DFT results

Au6AgSb in Fmmm, #69 by r2SCAN -> V/N 18 Å³/atom
CuAgF3 in C2/m, #12 by r2SCAN+U -> V/N 13 Å³/atom
UBa2O2N2 in I4/mmm, #139 by r2SCAN -> V/N 18 Å³/atom
GaIn2 in I4/mcm, #140 by r2SCAN -> V/N 24 Å³/atom